Calculated properties

orthorhombic strontium vanadium oxide (SrV₂O₅) (No. 59); Boltzmann equation in the hybrid HSE06 (remark: without scattering by spins); ratio of the best direction's lattice thermal conductivity to the worst's at 300 K by the Boltzmann equation in HSE06 2.11; lattice thermal conductivity in its worst direction at 300 K by the Boltzmann equation in HSE06 4.08 W/(m K); mean lattice thermal conductivity in HSE06 at 300 K 6.39 W/(m K)
monoclinic NiCo₂(AsO₄)₂ (No. 14); Boltzmann equation in the hybrid HSE06 (remark: without scattering by spins); ratio of the best direction's lattice thermal conductivity to the worst's at 300 K by the Boltzmann equation in HSE06 1.70; lattice thermal conductivity in its worst direction at 300 K by the Boltzmann equation in HSE06 3.10 W/(m K); mean lattice thermal conductivity in HSE06 at 300 K 4.2 W/(m K)
tetragonal magnesium nickel oxide (MgNi₃O₄) (No. 123); Boltzmann equation in the hybrid HSE06 (remark: without scattering by spins); ratio of the best direction's lattice thermal conductivity to the worst's at 300 K by the Boltzmann equation in HSE06 1.26; lattice thermal conductivity in HSE06 at 300 K in the worst direction 28.9 W/(m K); mean lattice thermal conductivity at 300 K by the Boltzmann equation in HSE06 33.90 W/(m K)
orthorhombic copper magnesium oxide (Cu₂MgO₃) (No. 59); Boltzmann equation in the hybrid HSE06 (remark: without scattering by spins); ratio of the best direction's lattice thermal conductivity to the worst's at 300 K by the Boltzmann equation in HSE06 1.75; lattice thermal conductivity in its worst direction at 300 K by the Boltzmann equation in HSE06 12.60 W/(m K); mean lattice thermal conductivity at 300 K by the Boltzmann equation in HSE06 17.06 W/(m K)
monoclinic yttrium scandium nitride (Y₅ScN₆) (No. 12); Boltzmann equation in the hybrid HSE06; ratio of the best direction's lattice thermal conductivity to the worst's at 300 K by the Boltzmann equation in HSE06 1.04; lattice thermal conductivity in its worst direction at 300 K by the Boltzmann equation in HSE06 8.01 W/(m K); mean width of the phonons, as a share of their frequency, at 300 K by the Boltzmann equation in HSE06 2.94 %; mean lattice thermal conductivity in HSE06 at 300 K 8.2 W/(m K)